Computed values

At the HSE12s+SOC level, the (101) surface of Zr4AuAs in P4/mcc (6.3 Å film) shows a density of states within about 0.2 eV of the Fermi level of 0.891 states/eV per atom.